Computed values

DFT-PBEsol predicts that the (010) facet of Ga2AlB2P5 (Cm) (d_slab = 7.1 Å) has a surface energy of 0.96 J/m2.

DFT-PBEsol gives a neutral Ca vacancy in CaRh2Ge2 (I4/mmm) (25-atom supercell, referenced to the pure elements) a formation energy of 3.34 eV.

MS-B86bl gives rhombohedral BiAlO3 (R3c) (remark: doubtful: it includes the strain energy of another functional's geometry) a formation energy of -1.93 eV/atom.

r2SCAN+rVV10 predicts that a Lu substitutional on Y in YFeC (P4_2/mmc) (1-in-8 replacement) has a substitution energy of -0.03 eV.

r2SCAN+D3(BJ) gives Zr2TaNbTe8 (P-3m1) a lattice constant a of 3.822 Å and a lattice constant c of 27.20 Å.

vdW-DF3-opt1 predicts that a W substitutional on Mo in Ti2MoSi2 (P4/mbm) (1-in-6 replacement) has a density of states within about 0.4 eV of the Fermi level of 0.507 states/eV per atom.

DFT-PBEsol predicts that LaRu2GeSi (I4mm) has a lowest optical phonon at the zone centre (negative if imaginary) of 117.2 cm⁻¹.

DFT-PBEsol gives a neutral W-on-Ir antisite (site 3 of 3) in WIr2Co (Amm2) (32-atom cell, from the pure elements) a formation energy of 0.88 eV.

DFT-r2SCAN gives the (11-20) facet of PdAuSnBi (P3m1) (d_slab = 6.4 Å) a mean distance to the nearest neighbour of 2.728 Å, a distance between the film's outermost nuclei of 4.571 Å and a shortest distance between two atoms of 2.632 Å.

optPBE-vdW gives a neutral Pd interstitial in BaPdBiSb (P21/m) (32-atom cell, from the pure elements) (remark: doubtful: it includes the strain energy of another functional's geometry) a formation energy of 0.08 eV.

DFT-r2SCAN predicts that Y6RhTe2 (P31m) has a lattice constant a of 8.370 Å and a lattice constant c of 4.009 Å.

DFT-PBEsol gives Ta5Fe (C2/m) a computed band gap of 0.00 eV.